Simulation summary

Compound & Case & Theory & Remark & Result \\
\hline
the reaction CH3CH(CH)NC(CH3)N* → CH3CH(C)NC(CH3)N* + H* on Co(0001) & - & harmonic transition-state theory on r2SCAN+rVV10//rev-vdW-DF2 & the same calculation in rev-vdW-DF2 missed its lab check on barriers & base-10 logarithm of the forward reaction rate constant in s⁻¹ at 200 °C 5.9; base-10 logarithm of the forward reaction rate constant in s⁻¹ at 300 °C 7.2; base-10 logarithm of the forward reaction rate constant in s⁻¹ at 400 °C 8.1; log10(k$_{rev}$/s⁻¹) at 300 °C, per site at unit coverages 9.9 \\
elementary step Al(CH$_3$CH(CH$_3$)O)Cl$_2$* → Cl* + Al(CH$_3$CH(CH$_3$)O)Cl* on the Al termination of Al$_3$Ti(110) & - & harmonic transition-state theory on optB88-vdW//rev-vdW-DF2 & the same calculation in rev-vdW-DF2 missed its lab check on barriers & base-10 logarithm of the forward reaction rate constant in s⁻¹ at 200 °C 9.8; base-10 logarithm of the forward reaction rate constant in s⁻¹ at 300 °C 10.3; base-10 logarithm of the forward reaction rate constant in s⁻¹ at 400 °C 10.6; log10(k$_{rev}$/s⁻¹) at 300 °C, per site at unit coverages 12.8; log10 of the reactive sticking coefficient at 300 °C 0.0 \\
reaction Rh(CH2CHCHCH2)(Cp)* + O* → Rh(cyclo[CCHCHCHCH])(CH2CHCHCH2)* + OH* on Rh(111) & - & harmonic transition-state theory on r2SCAN+rVV10//rev-vdW-DF2 & the same calculation in rev-vdW-DF2 missed its lab check on barriers; the slab's lower magnetic state isn't used & common logarithm of the rate constant of the forward reaction in s⁻¹ per site, at 200 °C and unit coverages -0.5; common logarithm of the rate constant of the forward reaction in s⁻¹ per site, at 300 °C and unit coverages 1.8; common logarithm of the rate constant of the forward reaction in s⁻¹ per site, at 400 °C and unit coverages 3.5; log10(k$_{rev}$/s⁻¹) at 300 °C, per site at unit coverages -4.6 \\
conversion of surface-bound Al(CH₃)₃Cl and RuCl₃ into surface-bound Al(CH₃)₂Cl and Ru(CH₃)Cl₃ on Ru(0001) & - & harmonic transition-state theory on RPBE//rev-vdW-DF2 & a bond is so stretched that an adsorbate may be little more than its pieces; the barrier may be far too high, as the path may not begin at the reactant's lowest pose; the path may not begin at the reactant's pose; only an estimate, as no saddle converged & common logarithm of the rate constant of the forward reaction in s⁻¹ per site, at 200 °C and unit coverages -0.2; common logarithm of the rate constant of the forward reaction in s⁻¹ per site, at 300 °C and unit coverages 2.3; common logarithm of the rate constant of the forward reaction in s⁻¹ per site, at 400 °C and unit coverages 4.1 \\
SiCl$_3$F* → SiCl$_3$* + F* on the Si-terminated tetragonal MoSi$_2$(112) surface & - & harmonic transition-state theory on optB88-vdW//rev-vdW-DF2 & the same calculation in rev-vdW-DF2 missed its lab check on barriers & base-10 logarithm of the forward reaction rate constant in s⁻¹ at 200 °C 0.7; base-10 logarithm of the forward reaction rate constant in s⁻¹ at 300 °C 2.7; base-10 logarithm of the forward reaction rate constant in s⁻¹ at 400 °C 4.1; log10(k$_{rev}$/s⁻¹) at 300 °C, per site at unit coverages -7.8; log10 of the reactive sticking coefficient at 300 °C -9.5 \\
the reaction CH3NH2* → CH2NH2* + H* on Si-terminated C49-TiSi2(021) (axes a < c < b) & - & harmonic transition-state theory on RPBE//rev-vdW-DF2 & - & base-10 logarithm of the forward reaction rate constant in s⁻¹ at 200 °C -3.4; base-10 logarithm of the forward reaction rate constant in s⁻¹ at 300 °C -0.8; base-10 logarithm of the forward reaction rate constant in s⁻¹ at 400 °C 1.0; log10(k$_{rev}$/s⁻¹) at 300 °C, per site at unit coverages -1.2; log10 of the reactive sticking coefficient at 300 °C -13.4 \\
elementary step O$_2$* → 2O* on Ir(111) in the presence of 1.9 acac* per nm² & 1.61 nm² cell, acac: acetylacetonate & harmonic transition-state theory on r2SCAN+rVV10//rev-vdW-DF2 & the same calculation in rev-vdW-DF2 missed its lab check on clean surfaces' barriers; an adsorbed state may be short-lived; the barrier may be too high, as the path starts above the reactants' lowest state & base-10 logarithm of the forward reaction rate constant in s⁻¹ at 200 °C 8.2; base-10 logarithm of the forward reaction rate constant in s⁻¹ at 300 °C 9.1; base-10 logarithm of the forward reaction rate constant in s⁻¹ at 400 °C 9.7 \\
the reaction SiHF3* → SiHF2* + F* on Mo(110) & - & harmonic transition-state theory on r2SCAN+rVV10//rev-vdW-DF2 & the same calculation in rev-vdW-DF2 missed its lab check on barriers; the path may rise further; it probably has a faster way to split; only an estimate, as no saddle converged & base-10 logarithm of the forward reaction rate constant in s⁻¹ at 200 °C 10.6; base-10 logarithm of the forward reaction rate constant in s⁻¹ at 300 °C 10.9; base-10 logarithm of the forward reaction rate constant in s⁻¹ at 400 °C 11.1; log10(k$_{rev}$/s⁻¹) at 300 °C, per site at unit coverages -0.8; log10 of the reactive sticking coefficient at 300 °C -1.6 \\
H$_2$O* → OH* + H* step on the Al-terminated γ-TiAl(110) slab & - & harmonic transition-state theory on rev-vdW-DF2 & this method missed its lab check on barriers & base-10 logarithm of the forward reaction rate constant in s⁻¹ at 200 °C 9.9; base-10 logarithm of the forward reaction rate constant in s⁻¹ at 300 °C 10.2; base-10 logarithm of the forward reaction rate constant in s⁻¹ at 400 °C 10.4; log10(k$_{rev}$/s⁻¹) at 300 °C, per site at unit coverages -0.5; log10 of the reactive sticking coefficient at 300 °C -0.4 \\
the reaction AlH(CH3)2Br* + ScBr2* → Al(CH3)2Br* + ScHBr2* on Al/Sc-terminated Al3Sc(111) & - & harmonic transition-state theory on optB88-vdW//rev-vdW-DF2 & the same calculation in rev-vdW-DF2 missed its lab check on barriers; the saddle is only one stage's, and another may be higher; the barrier may be too low, as DFT didn't follow the whole path; DFT didn't follow the whole path & common logarithm of the rate constant of the forward reaction in s⁻¹ per site, at 200 °C and unit coverages 12.8; common logarithm of the rate constant of the forward reaction in s⁻¹ per site, at 300 °C and unit coverages 12.7; common logarithm of the rate constant of the forward reaction in s⁻¹ per site, at 400 °C and unit coverages 12.7; log10(k$_{rev}$/s⁻¹) at 300 °C, per site at unit coverages 11.6 \\
the reaction Si3H8* → SiH3SiH2* + SiH3* on Ni/Si-terminated NiSi(010) (axes b < a < c) & - & harmonic transition-state theory on RPBE//rev-vdW-DF2 & an adsorbate has partly split & base-10 logarithm of the forward reaction rate constant in s⁻¹ at 200 °C 4.0; base-10 logarithm of the forward reaction rate constant in s⁻¹ at 300 °C 5.4; base-10 logarithm of the forward reaction rate constant in s⁻¹ at 400 °C 6.3 \\
reaction BC* → B* + C* on Ru/Si-terminated CsCl-type RuSi(110) & - & harmonic transition-state theory on optB88-vdW//rev-vdW-DF2 & the same calculation in rev-vdW-DF2 missed its lab check on barriers; the surface itself rearranges & base-10 logarithm of the forward reaction rate constant in s⁻¹ at 200 °C -1.2; base-10 logarithm of the forward reaction rate constant in s⁻¹ at 300 °C 1.3; base-10 logarithm of the forward reaction rate constant in s⁻¹ at 400 °C 3.1 \\
loss of one H atom from adsorbed CH$_3$CH(CH$_3$)CH$_3$ to the Al/Co-terminated CoAl(110) surface, leaving CH$_3$CH(CH$_2$)CH$_3$* and H* & - & harmonic transition-state theory on RPBE//rev-vdW-DF2 & the reactant is unbound in this method, so this means little & base-10 logarithm of the forward reaction rate constant in s⁻¹ at 200 °C 4.5; base-10 logarithm of the forward reaction rate constant in s⁻¹ at 300 °C 5.9; base-10 logarithm of the forward reaction rate constant in s⁻¹ at 400 °C 6.8 \\
reaction WOCl$_4$* + SiCl$_3$* → WOCl$_3$* + SiCl$_4$* on the Si-terminated tetragonal WSi$_2$(112) surface & - & harmonic transition-state theory on RPBE//rev-vdW-DF2 & a lower path, on which other bonds change too, may exist; the barrier may be far too high, as the path may not begin at the reactant's lowest pose; further bonds break past the saddle & common logarithm of the rate constant of the forward reaction in s⁻¹ per site, at 200 °C and unit coverages -19.2; common logarithm of the rate constant of the forward reaction in s⁻¹ per site, at 300 °C and unit coverages -13.7; common logarithm of the rate constant of the forward reaction in s⁻¹ per site, at 400 °C and unit coverages -9.7 \\
reaction Rh(acac)(CO)2* → Rh(CH3C(O)CC(CH3)O)(CO)2* + H* on Al/Rh-terminated RhAl(110) & acac: acetylacetonate & harmonic transition-state theory on optB88-vdW//rev-vdW-DF2 & the same calculation in rev-vdW-DF2 missed its lab check on barriers; further bonds break past the saddle & base-10 logarithm of the forward reaction rate constant in s⁻¹ at 200 °C 12.3; base-10 logarithm of the forward reaction rate constant in s⁻¹ at 300 °C 12.6; base-10 logarithm of the forward reaction rate constant in s⁻¹ at 400 °C 12.9; log10(k$_{rev}$/s⁻¹) at 300 °C, per site at unit coverages 6.7; log10 of the reactive sticking coefficient at 300 °C 0.0 \\
reaction Ni(CO)4* → Ni(CO)3* + CO* on Al/Ni-terminated NiAl(110) precovered with 2.1 C2H5 per nm² & 0.94 nm² cell & harmonic transition-state theory on rev-vdW-DF2 & this method missed its lab check on clean surfaces' barriers; an adsorbed state may be short-lived; no saddle was found on the path; may be too fast, as any rise to the separated fragments isn't counted & base-10 logarithm of the forward reaction rate constant in s⁻¹ at 200 °C 12.8; base-10 logarithm of the forward reaction rate constant in s⁻¹ at 300 °C 13.0; base-10 logarithm of the forward reaction rate constant in s⁻¹ at 400 °C 13.1 \\